First-principles data

1. α-quartz SiO2(10-10) with 7.6 vicinal silanols per nm², etch step (*O)3Si(OH) + HF(g) + HF(g) → (*O)3SiF + HF(g) + H2O(g) (HF replacing OH, with a second HF as the proton's relay), 1.31 nm² surface cell: rev-vdW-DF2//r²SCAN+rVV10 (remark: not checked against measurements) energy change on co-adsorbing the two unreacted molecules (negative means bound) -1.10 eV, reaction energy from separated reactants to separated products 0.08 eV, relative energy of the adsorbed product state (separated reactants = 0) -0.90 eV, energy to remove the two co-adsorbed product molecules to the gas phase 0.98 eV
2. Si(100) 2×1 with each dimer OH-capped on one atom and H-capped on the other, the OH-capped atoms all on the same side of the row, etch step (*Si)2(*SiH)Si(OH) + H2O(g) + H2O(g) → (*Si)(*SiH)Si(OH)2 + *SiH + H2O(g) (H2O breaking the Si-Si back bond, with a second H2O as the proton's relay), 1.18 nm² surface cell: ωB97M-V//r²SCAN+rVV10 with a CCSD(T) cluster correction (remark: not checked against measurements) total co-adsorption energy of the two molecules in the initial state, negative for binding -1.20 eV, reaction energy from the separated reactants to the separated products -0.38 eV, reaction energy with products still adsorbed, relative to the separated reactants -0.92 eV